## In₂Ga₂N₃As(112̄0) surface (R3m), 8.9 Å film
r2SCAN results
average distance from each atom to its closest neighbor: 2.025 Å
z_max − z_min of the slab's atomic positions: 8.629 Å
minimum atomic pair distance r_min: 1.843 Å

## TlTaF6 (R-3m), (11-20) surface, 3.9 Å film
HSE06 results
remark: doubtful: it includes the strain energy of another functional's geometry
specific surface energy: 0.05 J/m2

## delafossite PdCoO2 (R-3m), Te substituting for Co, 1 in 7
PBEsol results
DOS within ~0.4 eV of EF: 0.474 states/eV per atom

## In₂Ga₄AlSb₇ (Imm2), Se substituting for Sb (Se_Sb) (next to 1 Ga and 3 In), 1 in 14
LDA results
remark: doubtful: it includes the strain energy of another functional's geometry
ΔE_sub: -0.25 eV

## La3Zn8In3 (C2/m), Mg substituting for In (8-fold site), 1 in 6
PBEsol results
ΔE_sub: 0.21 eV

## TiMnO₄ (P2/c)
r²SCAN+rVV10 results
remark: not the ground state
calculated largest eigenvalue gap in the neighborhood of the Fermi level: 1.228 eV
calculated highest occupied to lowest unoccupied eigenvalue gap: 1.228 eV

## Fe2Co3Cu3 (P-4m2)
PBEsol results
DOS within ~0.4 eV of EF: 0.790 states/eV per atom
spin polarization near the Fermi level: -54.47 %
maximum local spin moment: 2.644 μB

## Ti₄O₅ (I4/m), Br substituting for O (Br_O) (4-fold site), 1 in 20
r2SCAN results
cell parameter a: 6.789 Å
c: 4.108 Å
mean dopant–neighbour distance over the 4 closest atoms: 2.528 Å
per-atom volume change ΔV/V0: 5.035 %

## HgZnSTe (P6₃mc), As substituting for Te (As_Te), 1 in 8
HSE06 results
remark: doubtful: it includes the strain energy of another functional's geometry
ΔE_sub: 1.56 eV

## CaB₂GeO₆ (R3̄), Bi substituting for Ge (Bi_Ge), 1 in 4
HSE06 results
ΔE_sub: 3.78 eV

## ZrTi₂Pt₂NiGe₃ (Cm)
HSE06 results
calculated Eg: 1.02 eV

## ordered Hf₀.₅Zr₀.₅Ga₃ (P4/mmm), neutral Ga-site vacancy (V_Ga) (next to 8 Ga and 4 Hf), 32-atom cell, from the pure elements
r²SCAN+SOC results
remark: doubtful: it includes the strain energy of another functional's geometry
defect formation energy: 0.06 eV